Formula  Theory  Remark  Result
rhombohedral InSe(0001) on a WS2(0001) substrate  r²SCAN+rVV10  -  work of separation (WoS) 0.242 J/m²; shortest distance across the interface 3.36 Å; potential step due to the interface dipole 0.0802 eV
Fm-3m HfN(100) on P41212 Ti5Si4(001)  r²SCAN+rVV10  -  work of separation (WoS) 2.74 J/m²; shortest distance across the interface 1.90 Å; contact potential difference Φ(HfN) − Φ(Ti5Si4) -1.90 eV
GaAs(111)B on a LaOF(101) substrate, coincidence cell 2  r²SCAN+rVV10  -  work of separation (WoS) 0.903 J/m²; shortest distance across the interface 1.81 Å; potential step due to the interface dipole 1.09 eV
bilayer WS2  r²SCAN+rVV10  this method failed a lab check: work of separation  reversible work of separation per unit interface area 0.346 J/m²
Nb3B4(001) on an YNiBi(100) substrate  r²SCAN+rVV10  this method failed a lab check: work of separation  work of separation (WoS) 2.77 J/m²
CuCrO2(01-12) on a ZnSe(110) substrate  r²SCAN+rVV10  -  work of separation (WoS) 0.561 J/m²; shortest distance across the interface 2.08 Å; potential step due to the interface dipole -0.347 eV
tetragonal BaTiO3(100) on a ThOS(001) substrate  r²SCAN+rVV10  -  work of separation (WoS) 0.862 J/m²; shortest distance across the interface 2.60 Å
ZrB2(10-11) on an Y2O3(110) substrate  r²SCAN+rVV10  this method failed a lab check: work of separation  work of separation (WoS) 1.54 J/m²
ZrGeO4(001) on a Si2CN4(100) substrate  r²SCAN+rVV10  -  work of separation (WoS) 1.60 J/m²; shortest distance across the interface 1.65 Å; potential step due to the interface dipole -0.582 eV
NbIr(101) on a TeO2(101) substrate  r²SCAN+rVV10  this method failed a lab check: work of separation  work of separation (WoS) 2.83 J/m²
TlErS2(0001) on a BaSnO3(100) substrate  r²SCAN+rVV10  -  work of separation (WoS) 0.346 J/m²; shortest distance across the interface 2.91 Å; potential step due to the interface dipole -0.00111 eV
Ca4Sb2O(001) on an AlF3(10-14) substrate  r²SCAN+rVV10  -  work of separation (WoS) 0.798 J/m²; shortest distance across the interface 2.20 Å; potential step due to the interface dipole -2.84 eV
Pt(100) on a NbRh3(100) substrate, coincidence cell 2  r²SCAN+rVV10  -  work of separation (WoS) 6.75 J/m²; shortest distance across the interface 2.73 Å; contact potential difference Φ(Pt) − Φ(NbRh3) 0.897 eV
bilayer La2PI2  r²SCAN+rVV10  -  reversible work of separation per unit interface area 0.214 J/m²; tangential stiffness 8.01 GPa/nm; interlayer distance between facing atomic planes 3.43 Å
Nb3B2(111) on a BaGeO3(001) substrate  r²SCAN+rVV10  this method failed a lab check: work of separation  work of separation (WoS) 1.89 J/m²
Pnnm NiSb2(101) on I4/mmm Ba2ZnN2(001)  r²SCAN+rVV10  this method failed a lab check: work of separation  work of separation (WoS) 0.816 J/m²
BiOI(001) on a SiB3(010) substrate  r²SCAN+rVV10  -  work of separation (WoS) 0.368 J/m²; shortest distance across the interface 2.77 Å; potential step due to the interface dipole -0.196 eV
ZrTe3(001) on a TiPtGe(100) substrate  r²SCAN+rVV10  this method failed a lab check: work of separation  work of separation (WoS) 1.30 J/m²
Ta(110) on a Dy2O2Te(101) substrate  r²SCAN+rVV10  this method failed a lab check: work of separation  work of separation (WoS) 1.36 J/m²
MoO3(100) on a HfSe2(0001) substrate  r²SCAN+rVV10  -  work of separation (WoS) 0.176 J/m²; shortest distance across the interface 3.04 Å; potential step due to the interface dipole 0.771 eV
Si3Ge(112) [diamond structure (110)] on a KErTe2(10-14) substrate  r²SCAN+rVV10  -  work of separation (WoS) 0.689 J/m²; shortest distance across the interface 2.60 Å; potential step due to the interface dipole 1.02 eV
InOF(100) on a CaCO3(21-34) substrate, coincidence cell 3  r²SCAN+rVV10  -  work of separation (WoS) 1.40 J/m²; shortest distance across the interface 2.08 Å; potential step due to the interface dipole 0.837 eV
Al(110) on a cubic GaN(110) substrate  r²SCAN+rVV10  this method failed a lab check: work of separation  work of separation (WoS) 2.18 J/m²
MgGeP2(100) on a Sr2TiO4(001) substrate  r²SCAN+rVV10  -  work of separation (WoS) 0.735 J/m²; shortest distance across the interface 1.70 Å; potential step due to the interface dipole 3.95 eV